Calculated properties

formula & symmetry & theory & DD-r²SCANH direct–fundamental gap difference E_g,dir − E_g [eV] \\
\hline
NaMo2O4 & P-1 & DD-r2SCANH with spin-orbit coupling & 0.10 \\
NaBiO2 & C2/c & DD-r2SCANH with spin-orbit coupling & 0.00 \\
scheelite hafnium germanate & - & DD-r2SCANH with spin-orbit coupling & 0.18 \\
Y3Sc2Al3O12 garnet & - & DD-r2SCANH with spin-orbit coupling & 0.00 \\
PbLaSbO6 & P6_322 & DD-r2SCANH with spin-orbit coupling & 0.23 \\
KBH4 & P42/nmc & DD-r2SCANH & 0.02 \\
Rb2LiLaBr6 & Fm-3m & DD-r2SCANH with spin-orbit coupling & 0.00 \\
BaP2N4 & F-43m & DD-r2SCANH with spin-orbit coupling & 0.02 \\
RbInH2 & I4_1/amd & DD-r2SCANH with spin-orbit coupling & 0.00 \\
Li5Tc3O13 & P2_1 & DD-r2SCANH with spin-orbit coupling & 0.02 \\
SrTh4O9 & I-4 & DD-r2SCANH with spin-orbit coupling & 0.17 \\
RbHgCl3 & P4/mmm & DD-r2SCANH with spin-orbit coupling & 1.31 \\
HgIBr (mercury(II) bromide iodide) & Pmmn & DD-r2SCANH with spin-orbit coupling & 0.00 \\
Rb2MgSiS4 & C2 & DD-r2SCANH with spin-orbit coupling & 0.01 \\
Si4As2S11 & C2 & DD-r2SCANH with spin-orbit coupling & 0.00 \\
Rb2NaGaAs2 & Ibam & DD-r2SCANH with spin-orbit coupling & 0.03 \\
KAlO2 (potassium aluminate) & Fd-3m & DD-r2SCANH & 0.00 \\
SrSO4 (strontium sulfate) & Cmcm & DD-r2SCANH with spin-orbit coupling & 0.32 \\
La2MoO6 & I4_1/acd & DD-r2SCANH with spin-orbit coupling & 0.13 \\
Pb3Bi2Si3O12 & P2_1 & DD-r2SCANH with spin-orbit coupling & 0.22 \\
CaZn2As2 & P-3m1 & DD-r2SCANH with spin-orbit coupling & 0.00 \\
LiIn5Se8 & P-42m & DD-r2SCANH with spin-orbit coupling & 0.00 \\
1:2 ordered perovskite barium magnesium tantalate & - & DD-r2SCANH with spin-orbit coupling & 0.12 \\
stillwellite-type LaSiBO5 & P3_121 & DD-r2SCANH with spin-orbit coupling & 0.00 \\
elpasolite Cs2KAlF6 & - & DD-r2SCANH with spin-orbit coupling & 0.05 \\
NaBiCd2Se4 & P-3m1 & DD-r2SCANH with spin-orbit coupling & 0.22 \\
GaGeTe (gallium germanium telluride) & P-3m1 & DD-r2SCANH with spin-orbit coupling & 0.18 \\
Ag2Mg2TeO6 & C2/m & DD-r2SCANH with spin-orbit coupling & 0.22 \\
LuOF (lutetium oxyfluoride) & R-3m & DD-r2SCANH with spin-orbit coupling & 0.07 \\
Te2SO7 & Pmn2_1 & DD-r2SCANH with spin-orbit coupling & 0.09 \\
BiTaO4 (bismuth tantalate) & Cmc2_1 & DD-r2SCANH with spin-orbit coupling & 0.68 \\
LaAlSiO5 & P3_1 & DD-r2SCANH with spin-orbit coupling & 0.05 \\